First-principles data

When TaIr$_2$Cu (I4/mmm) (under biaxial strain of -0.8% in the (001) plane) is calculated with DFT (PBEsol), the density of states within about 0.2 eV of the Fermi level is 0.559 states/eV per atom, the mean Fermi velocity is 5.289 10⁵ m/s, the energy relative to the unstrained cell is 1.481 meV/atom and the mean in-plane stress, positive in tension is -2.114 GPa.

We ran sX-LDA on 1T-TaS$_2$ and found that its density of states within about 0.2 eV of the Fermi level is 0.405 states/eV per atom and its mean Fermi velocity is 6.400 10⁵ m/s.

When Ti3WCN3 (P4/mmm) is calculated with optB88-vdW, the density of states within about 0.2 eV of the Fermi level is 0.457 states/eV per atom.

We ran HISS on MnRh$_2$Al$_3$ (P4/mmm) (under biaxial strain of -1.5% in the (001) plane) and found that its density of states within about 0.2 eV of the Fermi level is 0.243 states/eV per atom, its spin polarisation near the Fermi level is -52.03 %, its largest spin moment on one atom is 3.818 μB, its energy relative to the unstrained cell is 4.244 meV/atom and its mean in-plane stress, positive in tension is -2.902 GPa.

We ran hybrid DFT (HSE06) on TaW (Cmmm) and found that its density of states within about 0.2 eV of the Fermi level is 0.631 states/eV per atom and its mean Fermi velocity is 7.311 10⁵ m/s.

When L12 TiCo$_3$ (under biaxial strain of -1.2% in the (111) plane) is calculated with DFT (r2SCAN) (remark: doubtful), the density of states within about 0.2 eV of the Fermi level is 0.811 states/eV per atom, the mean Fermi velocity is 2.859 10⁵ m/s, the spin polarisation near the Fermi level is -92.08 %, the largest spin moment on one atom is 1.267 μB, the energy relative to the unstrained cell is 4.709 meV/atom and the mean in-plane stress, positive in tension is -5.640 GPa.

When Ga$_2$AlPSb$_2$ (P3m1) (+2% biaxial strain in (10-10), no Poisson relaxation) is calculated with DFT (PBEsol), the density of states within about 0.2 eV of the Fermi level is 0.048 states/eV per atom, the energy relative to the unstrained cell is 8.859 meV/atom and the mean in-plane stress, positive in tension is 2.626 GPa.

We ran WC on ordered W$_{1.5}$Mo$_{0.5}$Rh (Fmm2) and found that its density of states within about 0.2 eV of the Fermi level is 0.989 states/eV per atom.

When FeB-type HfSi is calculated with LAK, the density of states within about 0.2 eV of the Fermi level is 0.197 states/eV per atom.

When B2 RhAl (Pm-3m) (ε = +2% along [110], all other strain components zero) is calculated with vdW-DF-cx, the density of states within about 0.2 eV of the Fermi level is 0.347 states/eV per atom, the mean Fermi velocity is 4.928 10⁵ m/s, the energy relative to the unstrained cell is 5.430 meV/atom and the uniaxial stress, positive in tension is 6.456 GPa.

When Nb$_6$IrSn (Pm-3) is calculated with hybrid DFT (HSE06), the density of states within about 0.2 eV of the Fermi level is 0.770 states/eV per atom.

We ran DFT-LDA on Ba$_2$N$_2$F (C2/c) and found that its density of states within about 0.2 eV of the Fermi level is 0.401 states/eV per atom.

We ran SCAN on Li$_3$Tl (Fm-3m) and found that its density of states within about 0.2 eV of the Fermi level is 0.361 states/eV per atom and its mean Fermi velocity is 9.056 10⁵ m/s.

We ran BLYP on MnCo$_2$Zn$_4$ (R-3m) (with the lattice vectors of MnCo$_2$Al$_4$) and found that its density of states within about 0.2 eV of the Fermi level is 0.572 states/eV per atom, its spin polarisation near the Fermi level is -7.37 % and its largest spin moment on one atom is 3.100 μB.

We ran WC on YZrPt$_4$Al$_2$ (P-6m2) and found that its density of states within about 0.2 eV of the Fermi level is 0.566 states/eV per atom.

When Y$_2$TiNbGe$_2$ (P-4m2) is calculated with r2SCAN+D3(BJ), the density of states within about 0.2 eV of the Fermi level is 0.570 states/eV per atom, the spin polarisation near the Fermi level is 41.25 % and the largest spin moment on one atom is 0.191 μB.

We ran HISS on Nb$_2$Mn$_3$Sn (R-3m) and found that its density of states within about 0.2 eV of the Fermi level is 0.400 states/eV per atom, its spin polarisation near the Fermi level is -4.94 % and its largest spin moment on one atom is 4.256 μB.

When Ag$_3$Sb (Pmmn) (under biaxial strain of +0.75% in the (010) plane) is calculated with DFT (PBEsol), the density of states within about 0.2 eV of the Fermi level is 0.228 states/eV per atom, the energy relative to the unstrained cell is 0.809 meV/atom and the mean in-plane stress, positive in tension is 0.941 GPa.

We ran optB88-vdW on Mg4Rh3Ir (R-3m) and found that its density of states within about 0.2 eV of the Fermi level is 0.711 states/eV per atom.

When ScZrAu$_6$ (P4/mmm) (with the lattice vectors of ScZrRh$_6$) is calculated with optB86b-vdW, the density of states within about 0.2 eV of the Fermi level is 0.866 states/eV per atom.

When V$_3$Cr (P4/mmm) (with the lattice vectors of Ta$_3$Cr) is calculated with r2SCAN+SOC (remark: doubtful), the density of states within about 0.2 eV of the Fermi level is 1.783 states/eV per atom, the largest spin moment on one atom is 0.551 μB and the largest orbital moment on one atom, in size is 0.013 μB.

When CuNiSb (P4/nmm) is calculated with hybrid DFT (HSE06), the density of states within about 0.2 eV of the Fermi level is 0.412 states/eV per atom.

We ran AM05 on HfGe (Cmcm) and found that its density of states within about 0.2 eV of the Fermi level is 0.302 states/eV per atom and its energy relative to the Fm-3m structure is -85.56 meV/atom.

We ran DFT (PBEsol) on TaNb2Mn3 (P4/mmm) and found that its density of states within about 0.2 eV of the Fermi level is 0.339 states/eV per atom, its shear modulus (Hill average) is 103.3 GPa, its Young's modulus (Hill average) is 271.9 GPa, its elastic constant C11 is 475.9 GPa, its elastic constant C12 is 133.2 GPa and its elastic constant C13 is 131.3 GPa.

When CaAuGe (P6$_3$/mmc) (with the lattice vectors of CaPtGe) is calculated with GAM (remark: doubtful: it relaxed to a cell whose proportions differ from the given one's by over 8%), the density of states within about 0.2 eV of the Fermi level is 0.548 states/eV per atom.

We ran DFT-LDA on TaRu$_3$Ge$_2$ (P4/mmm) (+0.8% axial strain in the [001] direction) and found that its density of states within about 0.2 eV of the Fermi level is 0.590 states/eV per atom.

When TiRhPdAg (Pmmm) is calculated with DFT (PBEsol), the density of states within about 0.2 eV of the Fermi level is 0.349 states/eV per atom, the mean Fermi velocity is 2.773 10⁵ m/s, the shear modulus (Hill average) is 91.21 GPa, the Young's modulus (Hill average) is 237.3 GPa, the Poisson's ratio (Hill average) is 0.301 and the longitudinal speed of sound in a polycrystal is 5.572 km/s.

When CrRu$_2$Ga (Fm-3m) (with the lattice vectors of CrMn$_2$Ga) is calculated with PBEsol+SOC, the density of states within about 0.2 eV of the Fermi level is 1.061 states/eV per atom, the largest spin moment on one atom is 1.624 μB and the largest orbital moment on one atom, in size is 0.025 μB.

When BaIn$_4$GeSi$_2$ (P4/mmm) is calculated with DFT (PBEsol), the density of states within about 0.2 eV of the Fermi level is 0.414 states/eV per atom, the shear modulus (Hill average) is 7.65 GPa, the Young's modulus (Hill average) is 21.75 GPa, the elastic constant C11 is 56.84 GPa, the elastic constant C12 is 32.29 GPa and the elastic constant C13 is 45.53 GPa.

We ran hybrid DFT (HSE06) on TaIr$_2$In (I4/mmm) and found that its density of states within about 0.2 eV of the Fermi level is 0.086 states/eV per atom.

We ran hybrid DFT (HSE06) on V$_3$IrGeSi$_3$ (R3) and found that its density of states within about 0.2 eV of the Fermi level is 0.223 states/eV per atom.

We ran PBEsol+SOC on TiNb (Cmmm) and found that its density of states within about 0.2 eV of the Fermi level is 1.897 states/eV per atom.